Calculated properties

[mBEEF] SrZnAg (#187) (remark: doubtful: it includes the strain energy of another functional's geometry): enthalpy of formation = -0.32 eV per atom